Q: What does r²SCAN molecular dynamics give for one impact of a neutral 25 eV Ne atom on clean Si(100) (p(2×2), buckled dimers) (incidence: normal, impact parameters: 1.79 Å (first-layer Si) and 0.84 Å (Si, 1.4 Å deep), slab temperature: 0 K, depth origin: topmost host atom, positive downward) (remark: one trajectory, not a mean)?
A: The net potential-energy increase ΔE_p after 208.4 fs is 14.63 eV and the net potential-energy increase ΔE_p after 544.4 fs is 7.24 eV.

Q: What does r²SCAN on HSE06 geometries give for a Si_Ga-Be_Ga pair in β-Ga₂O₃ (charge +1, spin 1/2, on the Ga site with 4 O at a mean 1.84 Å and the Ga site with 4 O at a mean 1.84 Å, about Cs symmetry, nucleus: Ga with 4 O at 1.83 to 1.89 Å, 4.37 Å from the atom with the most spin)?
A: The ⁶⁹Ga quadrupole coupling constant is 19.4 MHz and the Voronoi spin population of the atom is -0.001 electrons.

Q: What does harmonic transition-state theory on RPBE//rev-vdW-DF2 give for SiCl₄(ads) → SiCl₃(ads) + Cl(ads) on C54 TiSi₂(111) (Si termination, CH₃ precoverage 8.8 nm⁻²) (lateral cell area: 1.36 nm²) (remark: the surface itself rearranges; may include a further rebuilding of the surface; the barrier may be too low, as DFT didn't follow the whole path; may be too fast, as any rise to the separated fragments isn't counted; the reactant is unbound in this method, so this means little)?
A: The log₁₀ of the forward rate constant k_f (s⁻¹) at 200 °C is -9.6, the log₁₀ of the forward rate constant k_f (s⁻¹) at 300 °C is -5.7 and the log₁₀ of the forward rate constant k_f (s⁻¹) at 400 °C is -2.9.

Task: estimate the LAK on r²SCAN geometries result for a Zn atom (bonded to 5 O; 3.38 Å from the defect) at an O vacancy (charge 0; the missing O was bonded to 1 Ga and 2 Zn; nearest metals Ga at 1.5 Å, Zn at 1.5 Å, Zn at 2.1 Å, Ga at 3.2 Å and Zn at 3.4 Å) in Ga-Zn-O in the amorphous phase (Ga:Zn at. ratio 1:2) (remark: such values missed their lab check; a learned potential made the glass).
Answer: C_Q (e²qQ/h) of ⁶⁷Zn -23.8 MHz

Task: estimate the RPBE result for a single Mn adatom at an A step (with a square microfacet) of Au(111).
Answer: E_step − E_terrace (adatom at the lower step edge) -0.713 eV

Q: What does rev-vdW-DF2 give for an ordered monolayer of the thiol C11H22S (R-SH → RS* + H*, R = undec-10-enyl, H* on a surface anion) on pristine (101̄0) face of AlN (molecular coverage 3.24 nm⁻², 1 per periodic cell) (remark: this kind of calculation missed its lab check; such changes were mostly too negative)?
A: The ΔΦ (vacuum level shift, no band bending) is -0.64 eV.

Q: What does PW6B95-D3(BJ)//ωB97X-D3(BJ) give for the gas-phase protonolysis of the In–Cp bond in CpIn by PH₃, giving In(PH₂) + CpH (remark: the same calculation in ωB97M-V missed its lab check on activation energies)?
A: The enthalpy of the singlet transition state relative to the separated reactants at 298 K is 128.6 kJ mol⁻¹.

Task: estimate the rev-vdW-DF2 result for solid Cr(C11H14)(CO)3 (C11H14 has SMILES CC1Cc2ccccc2C1C) (molecular P212121 phase with a 4-formula-unit primitive cell).
Answer: mass density 1.465 g/cm^3, length of the shortest crystallographic axis 7.372 Å, second-longest unit-cell edge 9.849 Å, longest lattice parameter 17.629 Å and lowest optical phonon frequency at q = 0 22 cm-1

Task: estimate the optB88-vdW//rev-vdW-DF2 result for SiHCl₃ adsorbed on Si-terminated NbSi₂(101̄2) precovered with 5.2 I per nm² (lateral cell area: 1.53 nm²) (remark: the same calculation in rev-vdW-DF2 missed its lab check on clean surfaces; the surface itself rearranges).
Answer: energy of adsorption (negative = exothermic) -0.66 eV

Task: estimate the r²SCAN+rVV10//rev-vdW-DF2 result for the surface reaction CH₃NC(CH₃)NC* + O* ⟶ CH₂NC(CH₃)NC* + OH* on the Co(0001) slab (remark: not checked against measurements).
Answer: reaction energy for separately adsorbed reactants and products -0.11 eV

Task: estimate the HISS + one-dimensional multiphonon theory with HSE06 coupling result for Ti_C in diamond (C) (total magnetic moment 1 μB for q = +1 and 0 μB for q = 0) (remark: such values missed their lab check badly, and real capture can be far faster).
Answer: direct multiphonon hole capture cross-section at room temperature, charge state 0 2.3e-14 cm²

Task: estimate the r²SCAN result for intergranular sulfur diffusion along the Σ3(112)[11̄0] symmetrical tilt boundary in fcc rhodium (remark: this method missed its lab check).
Answer: E_m(S_Rh–V_Rh) along [11̄0] 0.76 eV, E_m(S_Rh–V_Rh) along [111̄] 1.03 eV, E_m of the S interstitial/interstitialcy along [11̄0] 0.75 eV and E_m of the S interstitial/interstitialcy along [111̄] 2.72 eV

Task: estimate the r²SCAN ΔSCF result for the metal atom (of those within 4 Å) whose 1s level changes most at an O vacancy (charge +2) in Ga-Zn-O in the amorphous phase (Ga:Zn at. ratio 2:1) (remark: not checked against measurements; a learned potential made the glass; without the cell's charged background, about 0.2 eV higher per unit of positive charge; some sites include a lasting rearrangement of the glass).
Answer: average Zn 2p binding energy shift of the 7 Zn atoms coordinated by 3 O, with respect to the Zn average in the defect-free film 0.65 eV and average Zn 2p binding energy shift of the 4 Zn atoms coordinated by 4 O, with respect to the Zn average in the defect-free film 0.41 eV

Task: estimate the HSE06 on r²SCAN geometries result for an In atom (bonded to 5 O at 2.06 to 2.33 Å) in In-Zn-O in the amorphous phase (In:Zn at. ratio 1:2) (quenched structure 5, no defects) (remark: such values missed their lab check, which had only other elements; a learned potential made the glass).
Answer: ¹¹⁵In quadrupolar coupling constant C_Q -294 MHz

Q: What does r²SCAN ΔSCF on HSE06 geometries give for an O atom (bonded to 1 Ga at 1.85 Å and 2 Al at 1.85 to 1.89 Å; 2.9 Å from the defect's centre; 0.9 Å into the amorphous Al2O3 from the interface at the Ga face (0001) of Al0.25Ga0.75N) at an N vacancy with added F (charge +2; 1.4 Å into the Al0.25Ga0.75N from the interface at the Ga face (0001) of Al0.25Ga0.75N) in a stack of Al2O3 on Al0.25Ga0.75N(0001) (remark: atoms' shifts narrowly missed their lab check; one small model of the interface; the glass has partly ordered)?
A: The XPS binding-energy shift of O 1s from the same atom's defect-free value is 1.14 eV.

Q: What does DD-PBE0 on HSE06 geometries give for Tc_Zr in monoclinic ZrO₂ in #14 (charge -3, spin 1, about C1 symmetry, nucleus: Tc with 4 O at 1.98 to 2.13 Å and 2 Zr at 2.71 to 2.75 Å, part of the defect and with the most spin) (remark: not checked against measurements; this charge is never the stable one; the ground state is unsure)?
A: The ⁹⁹Tc nuclear quadrupole coupling constant (NQCC), eQV_zz/h is -26.6 MHz.

Task: estimate the PBEsol on HSE06 geometries result for a V_O-Ga_Al pair in theta-Al₂O₃ in #12 (charge +1, spin 1/2, on the Al site with 4 O at a mean 1.77 Å and the O site with 3 Al at a mean 1.83 Å, about Cs symmetry, nucleus: O with 2 Al at 1.75 to 1.87 Å and 1 Ga at 1.83 Å, 1.83 Å from the atom with the most spin, mean of 2 alike) (remark: this charge is never the stable one).
Answer: ¹⁷O hyperfine coupling (A_xx + A_yy + A_zz)/3 -32.2 MHz, ¹⁷O anisotropic hfi parameter (A∥ − a)/2 -11.4 MHz, ¹⁷O C_Q 4.84 MHz and Voronoi spin population of the atom 0.069 electrons

Q: What does r²SCAN give for diffusion of the pair of substitutional Cl and a vacancy on Rh sites in bulk CsCl-type RhAl (remark: not checked against measurements)?
A: The migration energy is 3.82 eV.

Task: estimate the RPBE on r²SCAN geometries result for a vanadium-for-scandium substitution in ScAl in #221 (remark: not checked against measurements).
Answer: heat of solution of vanadium (references: bulk V and bulk Sc) 1.29 eV

Task: estimate the r²SCAN result for an O atom (bonded to 2 In and 1 Ga; 2.57 Å from the defect) at two interstitial H from a split H2 (charge 0; as one H on metal and a hydroxyl; the metals nearest to either H are In at 1.8 Å, Ga at 2.3 Å, In at 2.7 Å, In at 2.7 Å and In at 2.8 Å) in In-Ga-O in the amorphous phase (In:Ga at. ratio 1:1) (remark: such values missed their lab check; a learned potential made the glass).
Answer: ¹⁷O quadrupolar coupling constant C_Q 5.42 MHz and EFG tensor asymmetry 0.70

Task: estimate the transition-state theory on HSE06-D3(BJ)//r²SCAN+rVV10 with a CCSD(T) cluster correction result for the reaction O-H* + SiCl4 + NH3 → O-SiCl3* + NH3·HCl (first ligand exchange) on α-cristobalite SiO₂(101) surface with 4.9 single silanol groups/nm² (lateral cell size 1.63 nm²) (remark: r2SCAN+rVV10 missed its lab check on barriers).
Answer: log10 k for the surface reaction of the adsorbed reactant (k in s⁻¹, 100 °C) 5.6, log10 k for the surface reaction of the adsorbed reactant (k in s⁻¹, 200 °C) 6.7, log10 k for the surface reaction of the adsorbed reactant (k in s⁻¹, 300 °C) 7.4 and log10 k for the surface reaction of the adsorbed reactant (k in s⁻¹, 400 °C) 8.0

Task: estimate the RPBE result for ZrSi₂ in #63 (C49 structure, axes c < a < b, in shear on (010) along [100], other stresses relaxed) (remark: the same calculation in r2SCAN missed its lab check).
Answer: ideal shear strength (first maximum of the true stress) 13.7 GPa

Task: estimate the HSE result for C_O-H complex near the a-Al₂O₃/a-InGaZnO₄ interface (at a depth of 1.2 Å in amorphous InGaZnO₄ from interface 1) (remark: one site in one model; the passivant doesn't stay bonded at the defect).
Answer: net spin polarization N↑ − N↓ in charge state +2 1 Bohr magnetons and Hirshfeld spin population of the most spin-polarized atom, C, charge state +2 0.46 Bohr magnetons

Task: estimate the r²SCAN+rVV10 result for NaCl-type SrO with 4 Mg substituted for Sr per 16 formula units (single SQS, zero stress, space group P1, pseudocubic axes with a ≤ b ≤ c) (remark: not checked against measurements; includes local shifts around the defects).
Answer: average Sr polar off-centering along a 0.030 Å, average b-axis polar displacement of strontium atoms 0.070 Å, mean polar displacement Δ_Sr along c 0.032 Å and polarization estimated from nominal ionic charges 14.0 μC cm⁻²